Computed values

Rb$_{2}$SeF$_{6}$ (P$\bar{3}$m1) by r2SCAN => r2SCAN gap without the coupling 4.44 eV
BaLaMnO$_{4}$ (I4mm) by HSE06 => sizes of the largest moments within atomic spheres (Mn) 3.35 μB
ScHf$_{3}$Pt$_{2}$ (Pmc2$_{1}$) by r2SCAN => theoretical band gap 0.00 eV
AgCuSe$_{4}$ (P2/c) by HSE06 => theoretical band gap 0.00 eV
Ac₂NSBr (#12) by r2SCAN+rVV10 => field gradient Vzz (N) 1.54 ×10²¹ V/m², field gradient's asymmetry (N) 0.34, quadrupole coupling size (N) 0.760 MHz, highest NQR line (N) 0.635 MHz, field gradient Vzz (S) 2.07 ×10²¹ V/m², field gradient's asymmetry (S) 0.29
Ca3V2Si4O14 (C2/c) by r2SCAN+U => hole mass (at 2° from the normal to the ab plane) 46 m_e
La3SnO (Cmmm) by r2SCAN+rVV10 => permittivity at 633 nm (ε1) -0.64, permittivity at 633 nm (ε2) 15
Cs$_{2}$Cd$_{2}$S$_{3}$ (C2/m) by r2SCAN+rVV10 shifted to the HSE06 gap => refractive index at 589 nm (at 24° from c) 2.16, refractive index at 589 nm (along b) 2.25, refractive index at 589 nm (at 10° from a) 2.28
Ti$_{5}$MoFe$_{4}$ (P4/mmm) by r2SCAN => states at the Fermi level 0.45 per eV per atom
Ag$_{2}$PdBr$_{4}$ (Cmce) by r2SCAN+rVV10 => field gradient Vzz (Ag) -3.45 ×10²¹ V/m², field gradient's asymmetry (Ag) 0.06
La$_{3}$Mg$_{2}$Zn$_{9}$ (Immm) by r2SCAN => nearest neighbours (Zn–Zn) 2.53 Å, nearest neighbours (Mg–Zn) 2.74 Å, nearest neighbours (La–Zn) 3.16 Å
Sr$_{2}$ZnReO$_{6}$ (I4/m) by r2SCAN => colour CIELAB (L*) 49, colour CIELAB (a*) 0.00, colour CIELAB (b*) -7, colour CIELAB (C*) 7
C$_{10}$H$_{6}$O$_{4}$N$_{4}$ (Fmmm) by r2SCAN+rVV10 => bulk modulus 33 GPa
TiAuSi$_{2}$ (Cmcm) by r2SCAN => formation energy -0.32 eV per atom
Mg$_{3}$Ni$_{8}$Sn (R3m) by r2SCAN => mean interband ε2 from 800 to 2500 nm 45
Ba5Ge2N6 (C2/c) by r2SCAN => electrons per atom (filled shells, N 2p) 4.5, band centre from the valence band top (filled shells, N 2p) -1.37 eV